Simulation summary

When LiCd2InSe4 [I-42m] is calculated with N12, the conduction-band effective mass is 0.14 m_0.

We ran r²SCAN on Mg₂SnTe₃ [Immm] (remark: doubtful) and found that its reciprocal of the direction-averaged inverse hole effective mass is 0.210 m_0.

When Na2AsPS4 [P1] (+2% uniaxial strain along [001]) is calculated with PET-MAD-S 1.6 (machine-learned potential), the mean atomic volume is 23.6 A^3/atom.

We ran r²SCAN on MgCdTe₂ [P4̄m2] (+3% equibiaxial strain in (001)) and found that its lowest Γ-point phonon frequency excluding acoustic modes (imaginary reported as negative) is 49.49 cm⁻¹, its mean κ_lat (T = 300 K) is 6.514 W m⁻¹ K⁻¹, its κph(300 K) perpendicular to the c axis is 6.957 W m⁻¹ K⁻¹, its phonon thermal conductivity along the c-axis at 300 K is 5.628 W m⁻¹ K⁻¹ and its lattice thermal conductivity (κxx + κyy + κzz)/3 at 300 K with one isotope per element is 6.700 W m⁻¹ K⁻¹.

When LiCuGa₂Se₄ [I4̄] (+0.75% strain applied along the [110] axis) is calculated with vdW-DF, the calculated bandgap energy is 0.60 eV.

We ran r²SCAN on YScAl₂N₄ [R3m] (-0.8% equibiaxial strain in (101̄0)) and found that its mean atomic volume is 10.5 A^3/atom.

When K₂GeCl₆ [I4/m] is calculated with r²SCAN, the low-frequency dielectric constant is 7.0.

We ran HSE on cubic BAs [F4̄3m] (+3% strain along the [001] axis, no transverse cell relaxation) and found that its calculated bandgap energy is 1.62 eV. In the lab, unstrained BAs (zincblende, F-43m) shows a band gap of 1.82 eV.